Relaxed structures from a DFT study of S on N's site next to S on N's site in AlN (P63mc)

They can include metastable forms, forms that only their symmetry keeps from distorting, and reference structures, such as a clean host or a free molecule. Many lattices were held, and may come from another functional. Learned potentials proposed many of the starting structures, and made any amorphous part.

A supercell with the defect (80 Al, 78 N and 2 S atoms), relaxed in r2SCAN:
160
Lattice="-12.4285 0 0 6.2142 -5.3817 9.9579 -1.5536 13.4542 0" pbc="T T T"
Al -3.106 1.79 0.015
Al -10.865 4.477 0.026
Al -7.77 4.479 0.02
Al -1.544 4.477 0.003
Al -12.424 7.156 0.006
Al -9.318 7.163 0.006
Al -6.223 7.188 0.036
Al -3.105 7.192 0.018
Al -7.772 9.868 0.006
Al -4.671 9.873 0.017
Al -6.224 12.548 0.015
N -10.881 -0.851 1.726
N -7.736 -0.868 1.783
N -1.586 -0.887 1.848
N -10.877 9.778 1.752
N -4.68 -0.901 1.908
N -9.316 1.784 1.865
N -6.184 1.812 1.858
N -3.108 1.791 1.904
N -0.016 1.791 1.872
N -10.862 4.463 1.919
N -7.769 4.473 1.915
N -4.66 4.494 1.9
N -1.552 4.476 1.903
N 0.007 7.148 1.902
N -9.319 7.156 1.902
N -6.226 7.189 1.928
N -3.105 7.183 1.917
N -1.537 9.842 1.854
N -7.789 9.882 1.914
N -4.667 9.874 1.92
Al -10.871 11.637 1.976
Al -1.542 11.675 2.171
Al -7.738 0.916 2.435
Al -10.882 0.91 2.456
Al -4.663 0.9 2.486
Al -1.556 0.903 2.484
Al -9.312 3.552 2.525
Al -6.205 3.587 2.488
Al -3.111 3.589 2.481
Al 0 3.576 2.489
Al -10.866 6.251 2.494
Al -7.767 6.263 2.499
Al -4.665 6.284 2.485
Al -1.558 6.264 2.481
Al 0.014 8.943 2.462
Al -9.333 8.951 2.477
Al -6.232 8.984 2.508
Al -3.105 8.974 2.483
Al -7.807 11.686 2.525
Al -4.678 11.671 2.489
S -9.311 -2.007 4.157
N -7.622 1.017 4.273
N 1.486 1.039 4.3
N -3.162 -1.78 4.387
N -6.277 -1.739 4.425
S 0.102 -1.709 4.412
N -4.634 0.904 4.387
N -1.595 0.944 4.388
N -9.298 3.541 4.42
N -6.182 3.619 4.391
N -3.121 3.605 4.385
N -0.017 3.604 4.389
N -7.747 6.245 4.397
N -1.582 6.249 4.385
N 1.571 6.224 4.395
N -4.674 6.29 4.39
N -0.016 8.82 4.378
N -9.295 8.87 4.388
N -3.124 8.945 4.39
N -6.235 8.989 4.406
Al -4.721 -0.885 4.983
Al -9.253 1.67 5.041
Al -6.156 1.837 4.96
Al -3.127 1.83 4.979
Al -0.024 1.821 4.977
Al 1.575 4.423 4.982
Al -7.763 4.451 4.977
Al -4.658 4.507 4.976
Al -1.564 4.47 4.97
Al -9.292 7.097 4.98
Al -3.127 7.149 4.97
Al -0.006 7.052 4.972
Al -6.224 7.184 4.974
Al -7.807 9.907 4.977
Al -4.672 9.88 4.971
Al -1.774 -0.766 5.07
Al -7.829 -0.633 5.138
Al 1.549 9.52 5.084
Al -1.539 9.632 5.06
Al 1.982 -0.461 5.275
N -6.223 -3.586 6.873
N -3.1 -3.575 6.862
N 0.007 -3.619 6.912
N 3.101 -3.622 6.918
N -4.652 -0.898 6.883
N -1.585 -0.88 6.92
N -6.214 1.781 6.866
N -3.107 1.788 6.878
N 0.002 1.794 6.893
N -7.763 4.492 6.88
N -4.655 4.481 6.883
N -1.551 4.476 6.866
N 1.545 4.487 6.885
N -9.326 7.166 6.882
N -6.211 7.177 6.888
N -3.107 7.17 6.876
N -0.001 7.162 6.866
N -7.706 -0.904 7.017
N 1.539 -0.876 7.046
N 3.114 1.861 6.99
Al -6.223 3.569 7.433
Al -3.093 3.576 7.45
Al -1.548 6.261 7.449
Al -6.215 8.99 7.423
Al -6.18 -1.805 7.506
Al -3.121 -1.792 7.494
Al -0.017 -1.793 7.483
Al 3.13 -1.786 7.51
Al -7.783 0.911 7.519
Al -4.664 0.891 7.473
Al -1.55 0.914 7.503
Al 0.001 3.588 7.478
Al 3.103 3.625 7.495
Al -7.771 6.272 7.451
Al -4.657 6.27 7.454
Al 1.544 6.267 7.466
Al -0.002 8.939 7.516
Al -3.123 8.968 7.464
Al 3.125 8.962 7.483
Al 1.568 0.948 7.561
N -1.553 -4.467 9.338
N -4.66 -4.449 9.306
N -6.229 3.554 9.318
N -3.078 3.563 9.335
N -1.537 6.265 9.334
N 1.556 -4.499 9.386
N 4.662 -4.481 9.361
N -6.192 -1.798 9.399
N -3.106 -1.79 9.376
N -0.015 -1.793 9.376
N 3.11 -1.807 9.401
N -4.655 0.888 9.374
N -1.547 0.896 9.393
N 1.546 0.92 9.437
N 4.658 0.901 9.411
N -0.005 3.593 9.384
N 3.093 3.611 9.395
N -7.786 6.272 9.358
N -4.649 6.264 9.377
N 1.534 6.276 9.361
Al -4.658 4.408 9.846
Al -6.23 7.221 9.818
Al -3.107 -3.581 9.945
Al 0.006 -3.577 9.946
Al 4.667 4.456 9.912
Al -3.057 7.2 9.874
Al 3.072 7.186 9.914
Al -6.213 -3.584 9.952
Al 1.549 -0.897 9.955
